First-principles data

Compound; Space group; Theory; Calculated band gap [eV]
cubic HfMg4O8Sn; F-43m; r²SCAN; 3.36
tetragonal Ga2GeMgN4; I-42m; r²SCAN; 2.58